Calculated properties

When AgBiSn$_2$ (001) in Cmcm, #63 (film thickness 17.1 Å) is calculated with GAM (remark: doubtful: it includes the strain energy of another functional's geometry), the surface energy σ is 0.44 J/m².